Calculated properties

8L WS2 (AbA BcB CaC AbA BcB CaC AbA BcB stacking), stacking sequence read from the bottom up, capital letters denote anions
functional: optB86b-vdW
remark: not checked against measurements
lattice constant (fixed at the lone layer's): 3.168 Å
interlayer binding energy (per interface): 25.17 meV/Å²
electrostatic potential step (vacuum above minus below): -403.9 mV
out-of-plane 2D polarization (positive upward): -3.576 pC/m

4-layer MoS2 with AbA CaC BcB CbC stacking, stacking sequence read from the bottom up, capital letters denote anions
functional: r2SCAN+rVV10
lattice constant (fixed at the lone layer's): 3.171 Å

3-layer stack of α-In2Se3 (fourfold side down) in AbBcA BaAcB AbBcA stacking, stacking sequence read from the bottom up, capital letters denote anions
functional: rev-vdW-DF2
remark: not checked against measurements
lattice constant (fixed at the lone layer's): 4.057 Å

4-layer stack of H-MoTe2 in AbA BcB CaC AcA stacking, stacking sequence read from the bottom up, capital letters denote anions
functional: LDA
remark: not checked against measurements
lattice constant (fixed at the lone layer's): 3.465 Å
electrostatic potential step (vacuum above minus below): -139.9 mV
out-of-plane 2D polarization (positive upward): -1.239 pC/m

5-layer stack of WSe2 in AbA CaC AbA BcB CaC stacking, stacking sequence read from the bottom up, capital letters denote anions
functional: r2SCAN+rVV10
lattice constant (fixed at the lone layer's): 3.303 Å
electrostatic potential step (vacuum above minus below): -98.3 mV
out-of-plane 2D polarization (positive upward): -0.870 pC/m

a 5-layer stack of BN in Ab Ca Bc Ca Ab stacking, sites lettered from the bottom, anions in capitals
functional: optB86b-vdW
remark: not checked against measurements
lattice constant (fixed at the lone layer's): 2.510 Å
interlayer binding energy (per interface): 25.54 meV/Å²
electrostatic potential step (vacuum above minus below): 0.0 mV
out-of-plane 2D polarization (positive upward): 0.000 pC/m

2D Ga2S3 monolayer of the α-In2Se3 structure type, ε_biaxial = +1%, optimised from a polar initial guess, 4-coordinated metal side down and 6-coordinated side up
functional: LDA
remark: not checked against measurements
lattice constant: 3.590 Å
thickness between its outer atomic planes: 5.84 Å
height of the middle anion above the metals' mean: 0.339 Å
out-of-plane 2D polarization (positive upward): -13.21 pC/m
electrostatic potential step (vacuum above minus below): -1.492 V
mean in-plane 2D stress (positive if tensile): 1.50 N/m

stack of MoSe2, WSe2 and WSe2 (bottom to top) in AbA CaC BcB stacking, stacking notation starts at the bottom, capitals mark anions, common in-plane lattice imposed on the layers
functional: optB86b-vdW
remark: not checked against measurements
lattice constant: 3.295 Å
interlayer binding energy (per interface): 24.80 meV/Å²
electrostatic potential step (vacuum above minus below): 142.2 mV
out-of-plane 2D polarization (positive upward): 1.259 pC/m